Simulation summary

Compound, Space group, Functional, Result
orthorhombic MoIr2Si3, Pmc21, r²SCAN, Mo 4d orbital occupancy per atom 5.6; Mo 4d-band center vs. EF (occupied states) -2.40 eV; Ir 5d orbital occupancy per atom 8.1; Ir 5d-band center vs. EF (occupied states) -3.22 eV; Si 3p orbital occupancy per atom 2.6; Si 3p-band center vs. EF (occupied states) -4.05 eV
orthorhombic Cr2Co5Ir, Amm2, r²SCAN, Cr 3d orbital occupancy per atom 5.0; Cr 3d-band center vs. EF (occupied states) -2.70 eV; Co 3d orbital occupancy per atom 7.8; Co 3d-band center vs. EF (occupied states) -2.73 eV; Ir 5d orbital occupancy per atom 8.0; Ir 5d-band center vs. EF (occupied states) -4.05 eV
trigonal Rb2In4O7, P-31m, r²SCAN, Rb 4p orbital occupancy per atom 5.9; DOS-weighted average of E − E_VBM over occupied Rb 4p states -9.62 eV; In 5s orbital occupancy per atom 0.6; DOS-weighted average of E − E_VBM over occupied In 5s states -4.19 eV; In 5p orbital occupancy per atom 0.8; DOS-weighted average of E − E_VBM over occupied In 5p states -2.41 eV
tetragonal Nb5Pd4As4, I4/m, r²SCAN, Nb 4d orbital occupancy per atom 4.3; Nb 4d-band center vs. EF (occupied states) -2.69 eV; Pd 4d orbital occupancy per atom 9.2; Pd 4d-band center vs. EF (occupied states) -3.56 eV; As 4s orbital occupancy per atom 1.4; As 4s-band center vs. EF (occupied states) -12.78 eV
monoclinic Pd12Ag5Au, C2/m, r²SCAN, Pd 4d orbital occupancy per atom 9.4; Pd 4d-band center vs. EF (occupied states) -2.05 eV; Ag 4d orbital occupancy per atom 9.8; Ag 4d-band center vs. EF (occupied states) -4.12 eV; Au 5d orbital occupancy per atom 9.7; Au 5d-band center vs. EF (occupied states) -3.95 eV
monoclinic Hf2Ru3Ga2, C2/m, r²SCAN, Hf 5d orbital occupancy per atom 2.8; Hf 5d-band center vs. EF (occupied states) -2.73 eV; Ru 4d orbital occupancy per atom 7.4; Ru 4d-band center vs. EF (occupied states) -2.36 eV; Ga 4s orbital occupancy per atom 1.0; Ga 4s-band center vs. EF (occupied states) -7.28 eV
orthorhombic YIrGa, Pnma, r²SCAN, Ga 4p orbital occupancy per atom 2.2; Ga 4p-band center vs. EF (occupied states) -3.12 eV
monoclinic Cs2RbTlI4, P2/m, r²SCAN+rVV10, Tl 6p orbital occupancy per atom 0.9; I 5p orbital occupancy per atom 5.6; DOS-weighted average of E − E_VBM over occupied I 5p states -0.86 eV
orthorhombic CaLa2Ga, Cmcm, r²SCAN, Ga 4p orbital occupancy per atom 2.3; Ga 4p-band center vs. EF (occupied states) -1.28 eV
α′-AlH3, -, r²SCAN, Al 3p orbital occupancy per atom 1.6; DOS-weighted average of E − E_VBM over occupied Al 3p states -3.41 eV; H 1s orbital occupancy per atom 1.2; DOS-weighted average of E − E_VBM over occupied H 1s states -2.99 eV
orthorhombic ordered CsK0.5Na0.5Se, Ibam, r²SCAN+rVV10, Cs 5p orbital occupancy per atom 6.0; DOS-weighted average of E − E_VBM over occupied Cs 5p states -8.37 eV; K 3p orbital occupancy per atom 6.0; DOS-weighted average of E − E_VBM over occupied K 3p states -13.37 eV; Se 4p orbital occupancy per atom 5.4; DOS-weighted average of E − E_VBM over occupied Se 4p states -0.43 eV
monoclinic ordered La3NSe1.5S0.5, C2/m, r²SCAN, La 5d orbital occupancy per atom 1.7; La 5d-band center vs. EF (occupied states) -2.79 eV; La 4f orbital occupancy per atom 0.2; La 4f-band center vs. EF (occupied states) -2.45 eV; N 2p orbital occupancy per atom 4.0; N 2p-band center vs. EF (occupied states) -2.81 eV